First-principles data

FePdSe4 (P21/c) was studied in PBEsol+DMFT, where its largest paramagnetic-state d-shell local moment at long times equals 0.423 μ_B, its maximum equal-time d-shell moment equals 1.721 μ_B and its QP mass enhancement equals 1.329.
SnAg<sub>2</sub>SSe<sub>2</sub> (Cmc2<sub>1</sub>, #36) was studied in HSE06, where its computed direct gap E<sub>g</sub>,dir equals 0.873 eV.
Within OFR2, PdAu2Zn5 (I4/mmm) (remark: doubtful: it includes the strain energy of another functional's geometry) is found to have a heat of formation of -0.24 eV atom⁻¹.
Within r2SCAN+D3(BJ), C2Cl4N3P (Cmcm) (at 8 GPa) is found to have a longest Cl bond length in the first coordination shell of 1.944 Å and a change in cell volume of -22.11 %.
Zr<sub>2</sub>Ba<sub>2</sub>N<sub>5</sub> (P4/mmm, #123) (cell parameters taken from Ba<sub>2</sub>Zr<sub>2</sub>O<sub>5</sub>) was studied in PBEsol, where its computed E<sub>g</sub> equals 0.00 eV.
Within rev-vdW-DF2, As<sub>2</sub>SO<sub>2</sub> (P1, #1) (remark: doubtful: it relaxed to a cell whose proportions differ from the given one's by over 8%) is found to have a V/N of 19.1 Å^3/atom.
FeWS2Se2 (C2/m) was studied in rVV10, where its V/N equals 19.6 Å^3/atom.
Within OFR2, Ag<sub>2</sub>CaSrF<sub>8</sub> (I422, #97) (remark: doubtful: a missing or small moment may come from starting with too little spin, or none) is found to have a computed E<sub>g</sub> of 0.00 eV.
Within PBEsol, In<sub>3</sub>Ca<sub>7</sub>O<sub>2</sub> (Cmmm, #65) (at 1.5 gigapascals) is found to have a density of states within about 0.4 eV of the Fermi energy of 0.349 states/eV per atom.
Ag<sub>3</sub>Pt<sub>4</sub>Mn<sub>2</sub>Fe<sub>3</sub> (P2/m, #10) was studied in PBEsol, where its V/N equals 14.4 Å^3/atom.
Within PET-OMAD-S (machine-learned potential), Pt<sub>2</sub>RhRu<sub>5</sub> (P3m1, #156) (uniaxially strained by +2.25% along [11-20]) is found to have a V/N of 13.9 Å^3/atom.
ZnCo<sub>2</sub>Sc<sub>3</sub> (P4/mmm, #123) (spin-paired calculation) was studied in r2SCAN, where its V/N equals 16.1 Å^3/atom.
Pt<sub>3</sub>NbTi<sub>2</sub> (Amm2, #38) was studied in PET-OMat-S (machine-learned potential), where its lowest zone-centre optic mode frequency (negative when imaginary) equals -45.62 cm^-1.
FeRuCaP<sub>2</sub> (I-4m2, #119) was studied in MACE-MPA-0 (machine-learned potential), where its heat of formation equals -0.85 eV atom⁻¹.
Within PBE, Al<sub>10</sub>Ni<sub>2</sub>MnMo<sub>2</sub> (Cm, #8) is found to have a net magnetic moment μ of 0.22 Bohr magnetons per atom.
Within HISS, Bi<sub>2</sub>ZnO<sub>4</sub> (C2/m, #12) (remark: doubtful) is found to have a hole effective mass (harmonic mean over directions) of 1.934 m0.